Q: What does DFT (r2SCAN) give for a Ga atom (bonded to 5 O; 3.76 Å from the defect) at interstitial H (charge -1; as a hydroxyl; nearest metals Zn at 2.3 Å, In at 2.5 Å, Zn at 2.6 Å, In at 2.8 Å and In at 2.8 Å) in amorphous In-Ga-Zn oxide (In:Ga:Zn = 2:1:3) (remark: not checked against measurements; a learned potential made the glass; it may ionize in a larger cell; metals trap two of the electrons, and in HSE06 such forms are almost never as stable as charge +1; without the cell's charged background, about 0.2 eV higher per unit of positive charge; with the core hole its sign may differ)?
A: The ΔEB(Ga 1s, initial state) with respect to the pristine-film Ga average is 0.06 eV and the Ga 1s binding energy shift without final-state effects, relative to the same atom in the absence of the defect is -0.01 eV.

Task: estimate the DFT (r2SCAN) result for a Ga atom (bonded to 6 O; 3.34 Å from the defect) at interstitial H (charge +1; as a hydroxyl; nearest metals Ga at 2.5 Å, In at 2.6 Å, In at 2.9 Å, Ga at 3.1 Å and Ga at 3.2 Å) in amorphous indium-gallium oxide (1:1 In:Ga) (remark: not checked against measurements; a learned potential made the glass; without the cell's charged background, about 0.2 eV higher per unit of positive charge; with the core hole its sign may differ).
Answer: ΔEB(Ga 1s, initial state) with respect to the pristine-film Ga average -0.12 eV and Ga 1s binding energy shift without final-state effects, relative to the same atom in the absence of the defect 0.15 eV

Task: estimate the DFT (r2SCAN) result for a Ga atom (bonded to 5 O; 3.20 Å from the defect) at interstitial H (charge -1; as a hydroxyl; nearest metals Ga at 2.4 Å, Zn at 2.6 Å, In at 2.8 Å, Ga at 3.0 Å and Ga at 3.1 Å) in amorphous indium gallium zinc oxide with an atomic ratio of In:Ga:Zn = 2:3:1 (remark: not checked against measurements; a learned potential made the glass; metals trap two of the electrons, and in HSE06 such forms are almost never as stable as charge +1; includes a lasting rearrangement of the glass; without the cell's charged background, about 0.2 eV higher per unit of positive charge; with the core hole its sign may differ).
Answer: ΔEB(Ga 1s, initial state) with respect to the pristine-film Ga average 0.37 eV and Ga 1s binding energy shift without final-state effects, relative to the same atom in the absence of the defect -0.13 eV

Q: What does DFT (r2SCAN) give for a Ga atom (bonded to 4 O; 3.25 Å from the defect) at an O vacancy holding two H (charge +2; as one H on metal and a hydroxyl; the missing O was bonded to 3 Ga; nearest metals Ga at 1.8 Å, Ga at 1.8 Å, Ga at 2.3 Å, Ga at 2.9 Å and Ga at 3.3 Å) in amorphous Ga2O3 (remark: not checked against measurements; a learned potential made the glass; without the cell's charged background, about 0.2 eV higher per unit of positive charge; with the core hole its sign may differ)?
A: The ΔEB(Ga 1s, initial state) with respect to the pristine-film Ga average is -0.25 eV and the Ga 1s binding energy shift without final-state effects, relative to the same atom in the absence of the defect is 0.07 eV.

Q: What does DFT (r2SCAN) give for a Ga atom (bonded to 4 O; 3.52 Å from the defect) at interstitial H (charge +1; as a hydroxyl; nearest metals Ga at 2.4 Å, Ga at 2.5 Å, Zn at 2.8 Å, Zn at 2.8 Å and Ga at 3.0 Å) in amorphous gallium-zinc oxide (1:1 Ga:Zn) (remark: not checked against measurements; a learned potential made the glass; without the cell's charged background, about 0.2 eV higher per unit of positive charge; with the core hole its sign may differ)?
A: The ΔEB(Ga 1s, initial state) with respect to the pristine-film Ga average is -0.05 eV and the Ga 1s binding energy shift without final-state effects, relative to the same atom in the absence of the defect is 0.06 eV.

Task: estimate the DFT (r2SCAN) result for a Ga atom (neighbours O at 1.85, 1.85, 1.87 and 1.87 Å; nearest metal Ga at 3.07 Å; 2.13 Å from the defect) at an O vacancy (charge +2; the missing O was bonded to 3 Ga; nearest metals Ga at 1.6 Å, Ga at 2.0 Å, Ga at 2.1 Å, In at 2.9 Å and Ga at 3.6 Å) in amorphous indium-gallium oxide (1:5 In:Ga) (remark: not checked against measurements; a learned potential made the glass; without the cell's charged background, about 0.2 eV higher per unit of positive charge; with the core hole its sign may differ).
Answer: ΔEB(Ga 1s, initial state) with respect to the pristine-film Ga average 0.93 eV and Ga 1s binding energy shift without final-state effects, relative to the same atom in the absence of the defect 0.96 eV

Q: What does DFT (r2SCAN) give for a Ga atom (bonded to 5 O; 3.56 Å from the defect) at an O vacancy holding one H (charge -1; as H on metal; the missing O was bonded to 2 In and 1 Zn; nearest metals In at 1.8 Å, In at 1.9 Å, Zn at 2.2 Å, Ga at 2.8 Å and Ga at 3.0 Å) in amorphous InGaZnO4 (remark: not checked against measurements; a learned potential made the glass; the structure isn't a minimum in HSE06; it may ionize in a larger cell; metals trap two of the electrons, and in HSE06 such forms are almost never as stable as charge +1; without the cell's charged background, about 0.2 eV higher per unit of positive charge; with the core hole its sign may differ)?
A: The ΔEB(Ga 1s, initial state) with respect to the pristine-film Ga average is -0.28 eV and the Ga 1s binding energy shift without final-state effects, relative to the same atom in the absence of the defect is -0.03 eV.

Task: estimate the DFT (r2SCAN) result for a Ga atom (bonded to 5 O; 3.91 Å from the defect) at an O vacancy with one H 2.2 Å away (charge -1; as H on metal; the missing O was bonded to 2 Ga and 1 Zn; the metals nearest to the vacant site are Ga at 1.6 Å, Ga at 1.7 Å, Zn at 2.4 Å, Ga at 3.0 Å and Ga at 3.1 Å) in amorphous gallium-zinc oxide (5:1 Ga:Zn) (remark: not checked against measurements; a learned potential made the glass; metals trap two of the electrons; without the cell's charged background, about 0.2 eV higher per unit of positive charge; with the core hole its sign may differ).
Answer: ΔEB(Ga 1s, initial state) with respect to the pristine-film Ga average 0.19 eV and Ga 1s binding energy shift without final-state effects, relative to the same atom in the absence of the defect 0.03 eV

Q: What does DFT (r2SCAN) give for a Ga atom (bonded to 4 O; 2.74 Å from the defect) at interstitial H (charge -1; as a hydroxyl; nearest metals Zn at 2.3 Å, Zn at 2.5 Å, Ga at 2.6 Å, Ga at 2.6 Å and Zn at 2.7 Å) in amorphous indium gallium zinc oxide with an atomic ratio of In:Ga:Zn = 1:3:6 (remark: not checked against measurements; a learned potential made the glass; it may ionize in a larger cell; metals trap two of the electrons, and in HSE06 such forms are almost never as stable as charge +1; without the cell's charged background, about 0.2 eV higher per unit of positive charge; with the core hole its sign may differ)?
A: The ΔEB(Ga 1s, initial state) with respect to the pristine-film Ga average is -0.18 eV and the Ga 1s binding energy shift without final-state effects, relative to the same atom in the absence of the defect is 0.02 eV.

Q: What does DFT (r2SCAN) give for a Ga atom (bonded to 4 O; 3.66 Å from the defect) at an O vacancy (charge 0; the missing O was bonded to 3 Ga; nearest metals Ga at 1.4 Å, Ga at 2.2 Å, Ga at 2.8 Å, Zn at 3.3 Å and Ga at 3.3 Å) in amorphous gallium-zinc oxide (2:1 Ga:Zn) (remark: not checked against measurements; a learned potential made the glass; with the core hole its sign may differ)?
A: The ΔEB(Ga 1s, initial state) with respect to the pristine-film Ga average is -0.42 eV and the Ga 1s binding energy shift without final-state effects, relative to the same atom in the absence of the defect is -0.07 eV.

Task: estimate the DFT (r2SCAN) result for a Ga atom (bonded to 5 O; 2.54 Å from the defect) at interstitial H (charge -1; as a hydroxyl; nearest metals In at 2.4 Å, Ga at 2.5 Å, In at 2.8 Å, In at 2.8 Å and In at 3.2 Å) in amorphous In-Ga-Zn oxide (In:Ga:Zn = 2:1:1) (remark: not checked against measurements; a learned potential made the glass; it may ionize in a larger cell; metals trap two of the electrons, and in HSE06 such forms are almost never as stable as charge +1; includes a lasting rearrangement of the glass; without the cell's charged background, about 0.2 eV higher per unit of positive charge; with the core hole its sign may differ).
Answer: ΔEB(Ga 1s, initial state) with respect to the pristine-film Ga average 0.17 eV and Ga 1s binding energy shift without final-state effects, relative to the same atom in the absence of the defect -0.14 eV

Task: estimate the DFT (r2SCAN) result for a Ga atom (bonded to 4 O; 2.29 Å from the defect) at interstitial H (charge -1; as H on metal; nearest metals In at 1.8 Å, Ga at 1.9 Å, Ga at 2.3 Å, In at 2.6 Å and Ga at 3.7 Å) in amorphous indium gallium zinc oxide with an atomic ratio of In:Ga:Zn = 3:2:1 (remark: not checked against measurements; a learned potential made the glass; usually not the lowest form at this charge; includes a lasting rearrangement of the glass; without the cell's charged background, about 0.2 eV higher per unit of positive charge; with the core hole its sign may differ).
Answer: ΔEB(Ga 1s, initial state) with respect to the pristine-film Ga average -0.09 eV and Ga 1s binding energy shift without final-state effects, relative to the same atom in the absence of the defect -0.12 eV

Task: estimate the DFT (r2SCAN) result for a Ga atom (bonded to 4 O; 3.17 Å from the defect) at an O vacancy holding one H (charge -1; as H on metal; the missing O was bonded to 1 In, 1 Ga and 1 Zn; nearest metals Ga at 1.8 Å, Zn at 2.1 Å, In at 2.6 Å, Zn at 3.0 Å and Ga at 3.2 Å) in amorphous indium gallium zinc oxide with an atomic ratio of In:Ga:Zn = 1:2:1 (remark: not checked against measurements; a learned potential made the glass; it may ionize in a larger cell; metals trap two of the electrons, and in HSE06 such forms are almost never as stable as charge +1; without the cell's charged background, about 0.2 eV higher per unit of positive charge; with the core hole its sign may differ).
Answer: ΔEB(Ga 1s, initial state) with respect to the pristine-film Ga average 0.39 eV and Ga 1s binding energy shift without final-state effects, relative to the same atom in the absence of the defect -0.03 eV

Task: estimate the DFT (r2SCAN) result for a Ga atom (with a share of the trapped electrons; neighbours O at 1.87, 1.88 and 1.98 Å; nearest metal In at 2.64 Å; 1.83 Å from the defect) at an O vacancy (charge 0; the missing O was bonded to 2 In, 1 Ga and 1 Zn; nearest metals In at 1.7 Å, Ga at 1.8 Å, In at 2.7 Å, Zn at 2.7 Å and Ga at 3.6 Å) in amorphous In-Ga-Zn oxide (In:Ga:Zn = 3:1:2) (remark: not checked against measurements; a learned potential made the glass; with the core hole its sign may differ).
Answer: ΔEB(Ga 1s, initial state) with respect to the pristine-film Ga average -0.01 eV and Ga 1s binding energy shift without final-state effects, relative to the same atom in the absence of the defect 0.00 eV

Q: What does DFT (r2SCAN) give for a Ga atom (bonded to 5 O; to 6 O without the defect; 2.27 Å from the defect) at an O vacancy (charge +2; the missing O was bonded to 2 In and 1 Ga; nearest metals In at 2.3 Å, Ga at 2.3 Å, In at 2.4 Å, Ga at 3.2 Å and In at 3.4 Å) in amorphous In-Ga oxide (In:Ga = 3:1) (remark: not checked against measurements; a learned potential made the glass; includes a lasting rearrangement of the glass; without the cell's charged background, about 0.2 eV higher per unit of positive charge; with the core hole its sign may differ)?
A: The ΔEB(Ga 1s, initial state) with respect to the pristine-film Ga average is 0.26 eV and the Ga 1s binding energy shift without final-state effects, relative to the same atom in the absence of the defect is 0.53 eV.

Q: What does DFT (r2SCAN) give for a Ga atom (bonded to 4 O; 3.76 Å from the defect) at interstitial H (charge +1; as a hydroxyl; nearest metals Ga at 2.3 Å, Ga at 2.4 Å, Zn at 2.5 Å, Zn at 2.6 Å and Ga at 3.1 Å) in amorphous indium gallium zinc oxide with an atomic ratio of In:Ga:Zn = 1:4:1 (remark: not checked against measurements; a learned potential made the glass; without the cell's charged background, about 0.2 eV higher per unit of positive charge; with the core hole its sign may differ)?
A: The ΔEB(Ga 1s, initial state) with respect to the pristine-film Ga average is 0.07 eV and the Ga 1s binding energy shift without final-state effects, relative to the same atom in the absence of the defect is 0.12 eV.

Task: estimate the DFT (r2SCAN) result for a Ga atom (bonded to 4 O; 3.30 Å from the defect) at interstitial H (charge -1; as a hydroxyl; nearest metals Zn at 2.4 Å, Zn at 2.4 Å, Zn at 2.7 Å, Zn at 2.9 Å and Ga at 3.3 Å) in amorphous gallium-zinc oxide (1:2 Ga:Zn) (remark: not checked against measurements; a learned potential made the glass; metals trap two of the electrons, and in HSE06 such forms are almost never as stable as charge +1; includes a lasting rearrangement of the glass; without the cell's charged background, about 0.2 eV higher per unit of positive charge; with the core hole its sign may differ).
Answer: ΔEB(Ga 1s, initial state) with respect to the pristine-film Ga average -0.05 eV and Ga 1s binding energy shift without final-state effects, relative to the same atom in the absence of the defect -0.05 eV

Task: estimate the DFT (r2SCAN) result for a Ga atom (bonded to 4 O; 3.60 Å from the defect) at an O vacancy (charge +2; the missing O was bonded to 2 In and 2 Zn; nearest metals Zn at 2.2 Å, Zn at 2.2 Å, Ga at 2.7 Å, In at 2.8 Å and In at 2.9 Å) in amorphous indium gallium zinc oxide with an atomic ratio of In:Ga:Zn = 1:1:4 (remark: not checked against measurements; a learned potential made the glass; without the cell's charged background, about 0.2 eV higher per unit of positive charge; with the core hole its sign may differ).
Answer: ΔEB(Ga 1s, initial state) with respect to the pristine-film Ga average 0.16 eV and Ga 1s binding energy shift without final-state effects, relative to the same atom in the absence of the defect -0.02 eV